Simulation summary

Formula	Theory	Remark	Thermochemical onset at 0 K [eV]
electron-impact fragmentation of CHF2Br gas into the cation CHF2⁺ and the atomic anion Br⁻	PBE0-D3(BJ)//ωB97X-D3(BJ)	not checked against measurements	8.43